Computed values

Compound; Space group; Case; Method; Remark; Work function [eV]
AuBiPdSn(11-20) surface; P3m1; 4.3 Å film; DFT (r2SCAN); -; 4.04
ordered Ta2W0.5Mo0.5; -; (110)-oriented film, about 9 Å thick, with Ti for the outermost W; DFT-PBEsol; -; 4.72
Ag8Y3(001) surface; C2/m; 10.9 Å film; HISS; -; 3.94
BaIn3Mg; -; (100)-oriented film, about 7 Å thick, with Tl for the outermost In; DFT-PBEsol; -; 3.73
Nb8Fe; Fmmm; (001) surface, 13.6 Å film; hybrid DFT (HSE06); -; 4.75
CoTi5(10-10) surface; P6_3/mmc; 9.4 Å film; hybrid DFT (HSE06); -; 3.75
GeNi3(100) surface; I4/mmm; 7.2 Å film; HISS; -; 4.78
CdSe6Sn5(010) surface; C2/m; 6.3 Å film; HISS; doubtful; 4.41
AuNi2Sn4(11-20) surface; R-3m; 10.5 Å film; BEEF-vdW; -; 4.63
Pt8Ti; -; (100)-oriented film, about 8 Å thick, with Rh for the outermost Pt; hybrid DFT (HSE06); -; 4.18
Nb; -; (001)-oriented film, about 14 Å thick, with Ti for the outermost Nb; DFT (LDA); doubtful; 4.42
Fe2Co3Ni2; -; (100) film, about 8 Å thick (on the ordered crystal's own axes); HSEsol; -; 3.93
AgNbZr2; -; (110)-oriented film, about 7 Å thick, with Li for the outermost Ag; HSE12s; -; 4.11
CaLa4N4; I4/m; (001) surface, 7.9 Å film; hybrid DFT (HSE06); -; 2.11
Ti4MoC4; I4/m; (001) surface, 6.5 Å film; DFT-PBEsol; -; 4.14
Ag2AlGaY(100) surface; P4/nmm; 4.1 Å film; DFT (r2SCAN); -; 4.15
LaNiSb(11-20) surface; P6_3/mmc; 10.9 Å film; MS-PBEl; -; 3.53
Al4LaSc5(110) surface; P4/mmm; 9.5 Å film; rev-vdW-DF2; -; 3.57
In2Ni4Sr(101) surface; I4/mcm; 5.5 Å film; DFT (r2SCAN); -; 3.34
CTaTiZn; -; (11-20)-oriented film, about 9 Å thick (on the ordered crystal's own axes); DFT-PBEsol; -; 3.30
BNbW(001) surface; Cmcm; 4.7 Å film; DFT (r2SCAN); -; 3.91
InNb2Rh2Sb(110) surface; I-42d; 4.3 Å film; WC; -; 4.19
HfSi2Ti2(100) surface; P4/mbm; 3.4 Å film; MGGAC; -; 4.15
CuIr2Mg3(100) surface; Cmmm; 4.3 Å film; DFT (r2SCAN); -; 3.31